Calculated properties

formula & space group & theory & result \\
\hline
Be₃ZnSeTe₃ & R3m & PET-OMAD-S (machine-learned potential) & lowest ω_opt(Γ) (< 0 if imaginary) 42.39 1/cm \\
PdAg & Pmmn & DFT (r2SCAN) & heat of formation -0.06 eV/atom \\